Computed values

| Compound | Symmetry | Method | Result |
|---|---|---|---|
| Hf2TiZnN | P4/mmm | r2SCAN meta-GGA | nearest neighbours (Ti–N) 2.02 Å; nearest neighbours (Hf–N) 2.20 Å; nearest neighbours (Hf–Zn) 2.99 Å |
| BaPdAl₃ | #63 | r2SCAN meta-GGA | unscreened plasma energy of free electrons 3.66 eV; least unscreened plasma energy over polarisations 3.38 eV; lowest plasmon 11.51 eV; plasmonic quality −ε1/ε2 at 633 nm 0.34; sunlight absorbed by an opaque piece 39 %; daylight through a 10 nm film 34 % |
| La₂Pt₈Sn | #38 | r2SCAN meta-GGA | formation energy -0.87 eV/atom |
| Cu₂Mn₃V(PO₄)₆ | #1 | r²SCAN+U | field gradient Vzz (V) 6.42 ×10²¹ V/m²; field gradient's asymmetry (V) 0.99; quadrupole coupling size (V) 8.07 MHz; highest NQR line (V) 1.55 MHz |
| Ni₅Ga₂Te₄ | #164 | r²SCAN+rVV10 | plasma frequency 4.41 eV; rms Fermi velocity 5.17 ×10⁵ m/s; resistivity times mean free path 13.5 ×10⁻¹⁶ Ω m²; lowest plasma frequency 2.81 eV; highest plasma frequency 5.02 eV; resistivity times mean free path along best axis 10.4 ×10⁻¹⁶ Ω m² |
| CdSeO4·H2O | P21/c | r2SCAN meta-GGA | mean Bader charge (Cd) 1.45 e; mean Bader charge (H) 0.65 e; mean Bader charge (Se) 2.97 e; mean Bader charge (O) -1.14 e |
| Mg₂Pd₄Pt₃ | #12 | r2SCAN meta-GGA | mean Bader basin volume (Mg) 5.2 Å³; mean Bader basin volume (Pd) 17.1 Å³; mean Bader basin volume (Pt) 19.5 Å³ |
| Be(NH3)2F2 | P21/c | r²SCAN+rVV10 shifted to the HSE06 gap | refractive index at long wavelengths 1.45; electronic permittivity 2.10; refractive index at 589 nm 1.46; birefringence at long wavelengths 0.018; birefringence at 589 nm 0.018; Abbe number 100 |
| BaPdZn3 | Cmcm | r2SCAN meta-GGA | mean Bader charge (Ba) 1.13 e; mean Bader charge (Pd) -0.71 e; mean Bader charge (Zn) -0.14 e |
| NdYCu₂O₄ | #164 | r2SCAN meta-GGA | hole mass (in the ab plane) 3.6 m_e; hole mass (along c) 4.6 m_e |
| Sc₂RuZnC | #123 | r2SCAN meta-GGA | mean interband ε2 from 800 to 2500 nm 25 |
| LiCuFeO₄ | #74 | r²SCAN+U | hole mass (along b) 2.4 m_e; hole mass (along c) 2.9 m_e; hole mass (along a) 8.3 m_e |
| Ba5Cd2As4O2 | C2/m | r²SCAN+rVV10 | electrons per atom (filled shells, Ba 5p) 5.9; band centre from the valence band top (filled shells, Ba 5p) -13.11 eV; electrons per atom (filled shells, Cd 4d) 10; band centre from the valence band top (filled shells, Cd 4d) -9.04 eV; electrons per atom (filled shells, As 4s) 1.8; band centre from the valence band top (filled shells, As 4s) -10.25 eV |
| Rh2HfIn | P4/mmm | r2SCAN meta-GGA | formation energy -0.82 eV/atom |
| Mg3RhIn | C2/m | r2SCAN meta-GGA | states at the Fermi level per eV per atom of its element (Rh 4d) 0.54; states at the Fermi level per eV per atom of its element (In 5s) 0.049; states at the Fermi level per eV per atom of its element (In 5p) 0.73 |
| CsCdIrBr₆ | #149 | r²SCAN+rVV10 | electrons per atom (filled shells, Br 4p) 5.4; band centre from the valence band top (filled shells, Br 4p) -2.46 eV |